Computed values

gas-phase reaction Lu(OMe)3 → LuH(OMe)2 + HCHO; r²SCAN-D4//PBE0-D3(BJ) (remark: not checked against measurements); enthalpy of reaction at 298 K 262.5 kJ/mol
gas-phase reaction Hf(CH3O)(MeCp)2(CH3) + cyclo[OSiH2OSiH2] → Hf(OSiH2OSiH2CH3)(CH3O)(MeCp)2, second reactant: a molecular model of a siloxane ring of two Si; surface modeled: silica; PW6B95-D3(BJ)//ωB97X-D3(BJ) (remark: not checked against measurements); ΔH_rxn at 298 K -213.1 kJ/mol
the gas-phase reaction Ge2H6 → GeH2 + GeH4; ωB97M-V//PBE0-D3(BJ) (remark: not checked against measurements); enthalpy of reaction at 298 K 168.9 kJ/mol; Gibbs free energy change of the reaction at 298 K and 1 bar 128 kJ/mol; Gibbs free energy change of the reaction at 500 K and 1 bar 99 kJ/mol; Gibbs free energy change of the reaction at 700 K and 1 bar 72 kJ/mol
gas-phase reaction Mo(MeCp)(CO)2(NO) + H2 → MoH(CO)2(NO) + MeCpH; PBE0-D3(BJ) (remark: not checked against measurements); enthalpy of reaction at 298 K 304.3 kJ/mol; entropy of reaction, ΔS_rxn (T = 298 K, P = 1 bar) 75 J/(mol K)
gas-phase reaction Rh(CH2CHCH2)3 → Rh(CH2CHCH2) + CH2CHCH2CH2CHCH2; ωB97M(2)//PBE0-D3(BJ) (remark: not checked against measurements); enthalpy of reaction at 298 K 251.9 kJ/mol
gas-phase abstraction from AlCl3 by CH3 to form AlCl2 and CH3Cl; PBE0-D3(BJ)//ωB97X-D3(BJ); ΔH_rxn at 298 K 119.8 kJ/mol
vapor-phase ligand metathesis of ZrF4 with AlH(CH3)2 giving ZrHF3 and Al(CH3)2F; PBE0-D3(BJ)//ωB97X-D3(BJ) (remark: not checked against measurements); ΔH_rxn at 298 K 26.4 kJ/mol
gas-phase reaction Si(iBu)(NMe2)3 → SiH(NMe2)3 + Me2C=CH2; ωB97M-V//PBE0-D3(BJ) (remark: not checked against measurements); enthalpy of reaction at 298 K 110.1 kJ/mol; Gibbs free energy change of the reaction at 298 K and 1 bar 55 kJ/mol; Gibbs free energy change of the reaction at 500 K and 1 bar 16 kJ/mol; Gibbs free energy change of the reaction at 700 K and 1 bar -23 kJ/mol
gas-phase reaction cyclo[CH2CH2CH2CHCH] → CpH + H2; ωB97M(2)//PBE0-D3(BJ) (remark: not checked against measurements); enthalpy of reaction at 298 K 104.5 kJ/mol
the gas-phase addition CrO2Cl2 + CH3OH → CrO(CH3O)(OH)Cl2; PBE0-D3(BJ)//ωB97X-D3(BJ) (remark: not checked against measurements); ΔH_rxn at 298 K 43.1 kJ/mol
reaction TiI4(g) + SiH4(g) → Ti(SiH3)I3(g) + HI(g); CCSD(T)//ωB97X-D3(BJ) (remark: not checked against measurements); ΔH_rxn at 298 K 161.4 kJ/mol
gas-phase reaction HCl + SiH(OSiH3)3 → H2 + SiCl(OSiH3)3, second reactant: a molecular model of a hydride; surface modeled: silica; PBE0-D3(BJ)//ωB97X-D3(BJ) (remark: not checked against measurements); ΔH_rxn at 298 K -91.4 kJ/mol
vapor-phase ligand metathesis of SiHCl3 with AlI3 giving SiHCl2I and AlClI2; r²SCAN-D4//ωB97X-D3(BJ) (remark: not checked against measurements); ΔH_rxn at 298 K 8.7 kJ/mol
gas-phase reaction CF2CCHCCF → CF2CCCCF + H; optB88-vdW//PBE0-D3(BJ); enthalpy of reaction at 298 K 320.7 kJ/mol
gas-phase reaction SiF(CH3)3 → C2H6 + SiFCH3; optB88-vdW//PBE0-D3(BJ) (remark: not checked against measurements); enthalpy of reaction at 298 K 234.9 kJ/mol
gas-phase abstraction from MoF6 by SiH3 to form MoF5 and SiH3F; r²SCAN-D4//ωB97X-D3(BJ) (remark: the same calculation in ωB97M-V missed its lab check on transition metals' reaction enthalpies); ΔH_rxn at 298 K -197.7 kJ/mol
gas-phase reaction cyclo[CH2CHCHCH2CHCHCHCH] → cyclo[CH2CHCHCHCHCHCHCH] + H; ωB97M-V//PBE0-D3(BJ); enthalpy of reaction at 298 K 315.0 kJ/mol
gas-phase reaction Nb((CH3)3CN)(N(CH3)2)3 → Nb(N(CH3)2)3 + (CH3)3CN; RPBE//PBE0-D3(BJ) (remark: not checked against measurements; a species has a lower, rearranged form); enthalpy of reaction at 298 K 494.1 kJ/mol
the gas-phase oxidative addition Ni(PF3)3 + SiH2Cl2 → NiH(SiHCl2)(PF3)3; PW6B95-D3(BJ)//ωB97X-D3(BJ) (remark: the same calculation in ωB97M-V missed its lab check on transition metals' reaction enthalpies; the bond is only partly broken in the product); ΔH_rxn at 298 K -57.7 kJ/mol
abstraction HfI4(g) + H(g) → HfI3(g) + HI(g); CCSD(T)//ωB97X-D3(BJ) (remark: the same calculation in ωB97M-V missed its lab check on transition metals' reaction enthalpies; strong spin-orbit coupling is left out); ΔH_rxn at 298 K 60.1 kJ/mol
oxidative addition Ru(C6H6)(g) + CH3CH2I(g) → Ru(C2H5)(C6H6)I(g); PBE0-D3(BJ)//ωB97X-D3(BJ) (ωB97X-V for some structures) (remark: the same calculation in ωB97M-V missed its lab check on transition metals' reaction enthalpies); ΔH_rxn at 298 K -292.6 kJ/mol
formation of IrCl(CO)2 and SiCl3OC(CH3)(CHC(CH3)(O)) from Ir(acac)(CO)2 and SiCl4 via gas-phase ligand exchange, acac: acetylacetonate; PBE0-D3(BJ)//ωB97X-D3(BJ) (remark: not checked against measurements); ΔH_rxn at 298 K 103.8 kJ/mol
the gas-phase reaction ScBr3 + H2O → ScBr2(OH) + HBr; PBE0-D3(BJ) (remark: not checked against measurements); enthalpy of reaction at 298 K 30.1 kJ/mol; entropy of reaction, ΔS_rxn (T = 298 K, P = 1 bar) 14 J/(mol K)
gas-phase reaction GaCl2(OtBu) → GaCl2(OH) + Me2C=CH2; r²SCAN-D4//PBE0-D3(BJ) (remark: not checked against measurements); enthalpy of reaction at 298 K 63.9 kJ/mol